Simulation summary

formula & space group & system & theory & remark & result \\
\hline
MnZrO$_{3}$ & R3c & -3% (0001) biaxial strain, out-of-plane dimension fixed & rigid-ion Morse (force field) & - & energy difference ΔE with respect to the unstrained lattice 29.62 meV per atom; half-trace of the in-plane stress tensor (compression negative) -13.66 GPa \\
alpha-Si$_{3}$N$_{4}$ & P31c & uniaxially strained by -0.8% along [0001] & DFT (PBEsol) & - & energy difference ΔE with respect to the unstrained lattice 0.844 meV per atom; uniaxial stress (tension positive) -3.099 GPa \\
t-HfO$_{2}$ & - & -2% (001) biaxial strain & MACE-MPA-0 (machine-learned potential) & - & energy difference ΔE with respect to the unstrained lattice 16.95 meV per atom; half-trace of the in-plane stress tensor (compression negative) -12.44 GPa \\
21R-SiC & R3m & uniaxially strained by -0.75% along [1$\bar{1}$00] & PET-MAD-S 1.6 (machine-learned potential) & - & energy difference ΔE with respect to the unstrained lattice 0.773 meV per atom; uniaxial stress (tension positive) -3.207 GPa \\
Ca$_{4}$SnPbO$_{8}$ & P2/m & -2% (100) biaxial strain & DFT (PBE) & - & energy difference ΔE with respect to the unstrained lattice 8.620 meV per atom; half-trace of the in-plane stress tensor (compression negative) -4.860 GPa \\
Mg$_{2}$ZnO$_{3}$ & P$\bar{3}$m1 & uniaxially strained by +1.6% along [0001] & PET-OMat-S+D3(BJ) (machine-learned potential) & - & energy difference ΔE with respect to the unstrained lattice 2.252 meV per atom; uniaxial stress (tension positive) 4.729 GPa \\
ordered Ta$_{0.25}$Nb$_{0.75}$As$_{0.5}$P$_{0.5}$ & Pmm2 & -3.6% (001) biaxial strain & DFT (r2SCAN) & - & energy difference ΔE with respect to the unstrained lattice 51.52 meV per atom; half-trace of the in-plane stress tensor (compression negative) -13.86 GPa \\
Sn$_{2}$Si$_{7}$C & P1 & +2.4% (001) biaxial strain, out-of-plane dimension fixed & SevenNet-l3i5 (machine-learned potential) & doubtful: it relaxed to a cell whose proportions differ from the given one's by over 8% & energy difference ΔE with respect to the unstrained lattice 10.63 meV per atom; half-trace of the in-plane stress tensor (compression negative) 3.318 GPa \\
delafossite-type CuTaN$_{2}$ & - & -2.4% (0001) biaxial strain & DFT (r2SCAN) & - & energy difference ΔE with respect to the unstrained lattice 20.39 meV per atom; half-trace of the in-plane stress tensor (compression negative) -11.11 GPa \\
ordered ZnSn$_{0.5}$Ge$_{0.5}$N$_{2}$ & Pc & uniaxial strain ∥ [100]: +2%, transverse dimensions constant & DFT (PBEsol) & - & energy difference ΔE with respect to the unstrained lattice 4.579 meV per atom; uniaxial stress (tension positive) 6.084 GPa \\
ZrGeO4 & Pmn21 & +3% biaxial strain in the (100) plane & PET-OMAD-S (machine-learned potential) & - & energy difference ΔE with respect to the unstrained lattice 19.97 meV per atom; half-trace of the in-plane stress tensor (compression negative) 9.219 GPa \\
defect chalcopyrite ZnIn$_{2}$Se$_{4}$ & - & +2.25% (001) biaxial strain, out-of-plane dimension fixed & DFT (r2SCAN) & - & energy difference ΔE with respect to the unstrained lattice 6.394 meV per atom; half-trace of the in-plane stress tensor (compression negative) 1.572 GPa \\
GaAl2N3 & P3m1 & +3% shear strain between [11-20] and [1-100] & DFT (r2SCAN) & - & energy difference ΔE with respect to the unstrained lattice 4.379 meV per atom; shear stress component 4.282 GPa \\
Pb$_{4}$SnTe$_{5}$ & C2/m & +0.5% (100) biaxial strain & MACE-MPA-0 (machine-learned potential) & - & energy difference ΔE with respect to the unstrained lattice 0.325 meV per atom; half-trace of the in-plane stress tensor (compression negative) 0.297 GPa \\
Mo2SSe3 & - & sheet, +4% uniaxial strain along a shortest lattice vector & GFN1-xTB (tight binding) & - & energy difference ΔE with respect to the unstrained lattice 10.87 meV per atom; uniaxial membrane stress (negative in compression) 2.585 N/m \\
ordered Zr$_{0.75}$Hf$_{0.25}$O$_{2}$ & P$\bar{4}$m2 & -2% (001) biaxial strain & PET-OMat-S (machine-learned potential) & - & energy difference ΔE with respect to the unstrained lattice 15.98 meV per atom; half-trace of the in-plane stress tensor (compression negative) -11.41 GPa \\
Cu$_{4}$OS & P$\bar{4}$3m & uniaxially strained by +2% along [111] & DFT (PBE) & - & energy difference ΔE with respect to the unstrained lattice 0.259 meV per atom \\
Mg4As2O9 & P-3c1 & -3.6% biaxial strain in the (0001) plane & HSE06+D3(BJ) & doubtful: it includes the strain energy of another functional's geometry & energy difference ΔE with respect to the unstrained lattice -7.257 meV per atom \\
ordered Zn$_{0.5}$Hg$_{0.5}$Se$_{0.5}$Te$_{0.5}$ & Pmm2 & +4.5% (001) biaxial strain & DFT (PBEsol) & - & energy difference ΔE with respect to the unstrained lattice 16.43 meV per atom; half-trace of the in-plane stress tensor (compression negative) 2.069 GPa \\
ordered In$_{0.875}$Al$_{0.125}$As & Pmm2 & +4.5% (001) biaxial strain & DFT (PBEsol) & - & energy difference ΔE with respect to the unstrained lattice 22.96 meV per atom; half-trace of the in-plane stress tensor (compression negative) 2.909 GPa \\
Sc$_{3}$InAl$_{3}$N$_{7}$ & I4mm & under +4.5% shear between [110] and [001] & DFT (PBEsol) & - & energy difference ΔE with respect to the unstrained lattice 11.49 meV per atom; shear stress component 7.915 GPa \\
TiGaSb & Fdd2 & +1.6% (010) biaxial strain & MACE-MPA-0 (machine-learned potential) & - & energy difference ΔE with respect to the unstrained lattice 4.202 meV per atom; half-trace of the in-plane stress tensor (compression negative) 2.228 GPa \\
cubic SrTiO3 & Pm-3m & +1.5% uniaxial strain along [111] & SevenNet-l3i5 (machine-learned potential) & - & energy difference ΔE with respect to the unstrained lattice 2.084 meV per atom; uniaxial stress (tension positive) 3.623 GPa \\
TiPt$_{2}$CoSi$_{4}$ & Pm & uniaxial strain ∥ [010]: +1.5%, transverse dimensions constant & MACE-MPA-0 (machine-learned potential) & - & energy difference ΔE with respect to the unstrained lattice 1.808 meV per atom; uniaxial stress (tension positive) 2.624 GPa \\
MgZn$_{2}$O$_{3}$ & P3m1 & +1.5% (10$\bar{1}$0) biaxial strain & PET-OMat-S (machine-learned potential) & - & energy difference ΔE with respect to the unstrained lattice 3.164 meV per atom; half-trace of the in-plane stress tensor (compression negative) 2.759 GPa \\
ordered Sn$_{0.5}$Ge$_{0.5}$S & Cm & +1.5% (001) biaxial strain, out-of-plane dimension fixed & DFT (LDA) & - & energy difference ΔE with respect to the unstrained lattice 2.870 meV per atom; half-trace of the in-plane stress tensor (compression negative) 1.599 GPa \\
PdAuSn8 & C222 & +1.5% biaxial strain in the (001) plane, other dimensions held & DFT (PBE) & - & energy difference ΔE with respect to the unstrained lattice 3.637 meV per atom; half-trace of the in-plane stress tensor (compression negative) 1.687 GPa \\
CrN & P$\bar{6}$m2 & under +1.12% shear between [1$\bar{1}$00] and [11$\bar{2}$0] & CHGNet 0.3.0 (machine-learned potential) & - & energy difference ΔE with respect to the unstrained lattice 0.215 meV per atom; shear stress component 0.726 GPa \\
B-Ta$_{2}$O$_{5}$ & - & under +4.5% shear between [001] and [010] & PET-OMat-S+D3(BJ) (machine-learned potential) & - & energy difference ΔE with respect to the unstrained lattice 10.47 meV per atom; shear stress component 6.080 GPa \\
BiSbTe$_{3}$ & - & two-dimensional crystal, +1.5% in-plane uniaxial strain perpendicular to the shortest lattice vector, other dimensions fixed & PBE+D4 & - & energy difference ΔE with respect to the unstrained lattice 1.262 meV per atom; uniaxial membrane stress (negative in compression) 0.862 N/m \\
γ-GaSe & R3m & +3% biaxial strain in the (0001) plane, other dimensions held & PBE+D3(BJ) & - & energy difference ΔE with respect to the unstrained lattice 14.16 meV per atom; half-trace of the in-plane stress tensor (compression negative) 3.051 GPa \\
ScAlO$_{3}$ & R3c & +3% (0001) biaxial strain & rigid-ion Morse (force field) & - & energy difference ΔE with respect to the unstrained lattice 25.75 meV per atom; half-trace of the in-plane stress tensor (compression negative) 13.21 GPa \\